At the DFT-r2SCAN level, an O atom (bonded to 3 In and 1 Zn; 3.17 Å from the defect) at an O vacancy holding two H (charge 0; as two H on metals; the missing O was bonded to 1 In and 3 Zn; nearest metals Zn at 1.9 Å, Zn at 2.1 Å, In at 2.1 Å, Zn at 2.8 Å and Zn at 3.3 Å) in amorphous indium gallium zinc oxide with an atomic ratio of In:Ga:Zn = 3:1:1 (remark: not checked against measurements; a learned potential made the glass; with the core hole its sign may differ) shows an initial-state O 1s core-level binding energy shift relative to the O average in the defect-free film of -0.08 eV and an initial-state chemical shift of the O 1s XPS binding energy from the same atom's defect-free value of -0.05 eV.
According to PBE0-D3(BJ)//ωB97X-D3(BJ), the gas-phase dissociative ionization e⁻ + CuCl(PMe3) → Cu(PMe3) + Cl⁺ + 2 e⁻ (remark: not checked against measurements) has a thermochemical reaction threshold ΔE(0 K) of 18.07 eV.